First-principles data

Within r2SCAN with half a core hole, an O atom (neighbours Ga at 1.77 Å (which has 3 O), Zn at 1.96 Å (4 O), Zn at 2.02 Å (4 O); 1.86 Å from the defect) at an O vacancy (charge +2; the missing O was bonded to 1 Ga and 2 Zn; nearest metals Zn at 2.0 Å, Ga at 2.0 Å, Zn at 2.5 Å, Zn at 3.2 Å and Ga at 3.2 Å) in amorphous gallium zinc oxide with an atomic Ga:Zn ratio of 1:5 (broadened by 1 eV, energy scale aligned to the experimental peak of ZnO) (remark: such values missed their lab check; a learned potential made the glass) is found to have a rising-edge energy at 0.25 Mb in the O K-edge absorption spectrum of 531.04 eV, an intensity-weighted mean energy of the O K-edge absorption (528–548 eV) of 538.82 eV, an energy of the 1st of 5 peaks in the oxygen K-edge X-ray absorption spectrum of 532.6 eV, an energy of the 2nd of 5 maxima in the oxygen K-edge X-ray absorption spectrum of 534.8 eV, an oxygen K-edge NEXAFS peak position (3rd peak out of 5) of 537.4 eV and a 4th peak energy in O K-XANES (of 5 peaks) of 542.7 eV.
the gas-phase ion-pair formation e⁻ + PH2(SMe) → PH2⁻ + SMe⁺ (rearranged) + e⁻ was studied in B2GP-PLYP-D3(BJ)//ωB97X-D3(BJ) (remark: not checked against measurements), where its 0 K thermochemical threshold energy equals 9.44 eV.
Within r2SCAN-D4//ωB97X-D3(BJ), the insertion SiH(CH3)3(g) + SiCl2(g) → CH3SiH(CH3)SiCl2CH3(g) (remark: the same calculation in ωB97M-V missed its lab check on activation energies) is found to have an activation enthalpy ΔH‡ at 298 K for the singlet pathway from isolated reactants of 78.5 kJ mol⁻¹.
The band of the Si-H stretch of SiH bonded to three Ru (one mode per cell) at the reacting site before the step Cl* + SiH3* → SiH3Cl (earlier: SiH3Cl dissociates at its bond to Cl) on bare Ru(0001) surface (simulation cell of 1.0 nm²) was studied in r2SCAN+rVV10 (remark: not checked against measurements), where its IR intensity per cell with the field normal to the surface equals 27 km/mol.
Within LDA on r2SCAN+rVV10 geometries, a wurtzite-phase GaN(0001) capacitor with NbO2-terminated SrNbO3(001) top and bottom electrodes shorted together (8 cation planes, cubic perovskite SrNbO3 electrodes pseudomorphically strained to the film, single domain) (remark: the same calculation in HSE06 missed its lab check; an interface reacted; sensitive to the k-mesh; in GaN, electron barriers came out too high and hole barriers too low) is found to have an electron barrier height for polarization directed away from the interface of 0.64 eV, an electron injection barrier at the electrode to which the polarization points of 0.85 eV, a p-type SBH (polarization away from the interface) of 1.33 eV and a hole injection barrier at the electrode to which the polarization points of 1.12 eV.
Within TASK on r2SCAN geometries, InAlP2 (P-4m2) with 6.25% of the P sites occupied by Se (1.4×10²¹ cm⁻³) (ordered alloy, periodically repeated neutral dopants, lattice constants fixed at the undoped r2SCAN values, no SOC) (remark: not checked against measurements) is found to have a VBM shift upon doping, with host-core alignment of -0.110 eV, a retained spectral weight at the valence band maximum (VBM) of 97 %, a VBM weight on Se of 2.8 %, an EC(doped) − EC(undoped) with the host cores aligned of -0.124 eV, a retained spectral weight at the conduction band minimum (CBM) of 92 % and a Se share of the CB edge of 3.1 %.
Within RPBE ΔSCF on r2SCAN+rVV10 geometries, a surface N atom (bonded to 5 Ti, and to Si of the adsorbate; level with the adsorbate-free surface's top heavy atom) beside intact adsorbed SiH3(NMe2) on bare TiN (100) substrate (at a coverage of 0.86/nm²) (remark: its lab check passed, but had no case like this) is found to have a N 1s binding energy (referenced to the Fermi level, calibrated to one measured line) of 397.41 eV and a N 1s BE shift from the substrate signal of 0.19 eV.
Within r2SCAN on HSE06 geometries, a manganese-on-boron substitution in BN (F-43m) (charge +1, spin 1/2, about D2d symmetry, nucleus: N with 3 B at 1.55 to 1.57 Å and 1 Mn at 1.75 Å, 1.75 Å from the atom with the most spin, mean of 4 alike) is found to have a Voronoi spin population of the atom of -0.008 electrons.
Within LAK with a full core hole on r2SCAN geometries, an O atom (neighbours Ga at 1.85 Å (which has 4 O), Ga at 1.91 Å (4 O), Zn at 2.11 Å (4 O); 1.55 Å from the defect) at an O vacancy (charge +2; the missing O was bonded to 2 Ga and 2 Zn; nearest metals Ga at 1.8 Å, Ga at 2.0 Å, Zn at 2.1 Å, Zn at 2.6 Å and Zn at 3.4 Å) in amorphous gallium zinc oxide with an atomic Ga:Zn ratio of 1:1 (remark: such values missed their lab check; a learned potential made the glass) is found to have a ΔE_onset (O K-edge XAS, relative to the same atom without the defect) of 0.22 eV and an O K-edge absorption centroid shift relative to the same atom without the defect of -0.37 eV.
Within DFT-r2SCAN, a metal with a share of the trapped electrons at an O vacancy holding one H (charge -1; with two electrons trapped on metals) in amorphous indium gallium oxide with an atomic In:Ga ratio of 3:1 (remark: such values missed their lab check; a learned potential made the glass; most sites may ionize in a larger cell; some sites aren't minima in HSE06; some sites include a lasting rearrangement of the glass; most sites are probably less stable than at charge +1) is found to have a site-averaged magnitude of the ⁷¹Ga NMR quadrupolar coupling C_Q (8 such Ga sites) of 23.6 MHz, a lowest absolute value of e²qQ/h (C_Q) for ⁷¹Ga among 8 such sites occupied by gallium of 14.0 MHz, a maximum absolute ⁷¹Ga quadrupolar coupling constant C_Q among 8 sites where that atom is Ga of 35.8 MHz and a standard deviation (1σ) of the magnitude of the ⁷¹Ga quadrupolar coupling constant C_Q over 8 sites where that atom is Ga of 7.5 MHz.
The etch reaction SrF2(s) + NH3(g) → SrF2(NH3)(g) of crystalline SrF2 (Fm-3m) was studied in rev-vdW-DF2//r2SCAN+rVV10 (remark: only r2SCAN+rVV10 has a lab check's verdict), where its net reaction energy per atom removed equals 3.39 eV.
Within DFT-HSE06, a defect pair of a scandium-on-gallium substitution and a gallium vacancy in wurtzite GaN (P63mc) (charge -2, spin 1/2, about C1 symmetry, nucleus: Sc with 4 N at 1.94 to 2.17 Å, part of the defect, 4.59 Å from the atom with the most spin) is found to have a Voronoi spin population of the atom of 0.001 electrons and a d-projected spin magnetization within the atom's PAW sphere of 0.001 electrons.
aqueous-phase Ge–Si bond scission by HF + H3O⁺ in the SiGe model cluster GeH(SiH3)(OH)-SiH3 (3 additional explicit water molecules, 1 M preassociated etchant, direct pathway without adduct formation) was studied in PBE0-D3(BJ)/SMD//B3LYP-D4 (remark: this method missed its lab check; the change with temperature is unreliable; ωB97M-V's barriers for Ge and SiGe are far above those from measured etch rates), where its common logarithm of the transition-state theory (TST) rate per bond per second with 1 molar pre-associated etchant at 80 °C equals -11.3.
the reaction CH3NCH* → CH3N* + CH* on Co/Si-terminated CoSi2(110) was studied in harmonic transition-state theory on RPBE//rev-vdW-DF2, where its log10(k1/s⁻¹), forward step, T = 200 °C equals 0.9, its log10(k1/s⁻¹), forward step, T = 300 °C equals 2.9, its log10(k1/s⁻¹), forward step, T = 400 °C equals 4.3 and its log10 of the reverse rate coefficient in s⁻¹ per surface site at 300 °C, for unit coverages of the reacting species equals -1.7.
Within r2SCAN+rVV10, 1L CuAlP2Se6 (CuInP2S6 prototype) (relaxed from a polar start, dipole up) (remark: another form is lower than the polar one) is found to have an a-axis lattice constant of 6.293 Å.
Randomly distributed O interstitials in titanium silicide (TiSi2) (Cmcm) (6.1 per 100 lattice sites, begun on the site that a later DFT search found) was studied in DFT-PBEsol, where its RMS atomic displacement from lattice sites equals 0.13 Å, its largest principal strain against the perfect crystal at equal volume, in any cell, uncertain by up to 2 points equals 0.8 %, its average number of silicon atoms coordinating an interstitial equals 2 and its average number of titanium atoms coordinating an interstitial equals 2.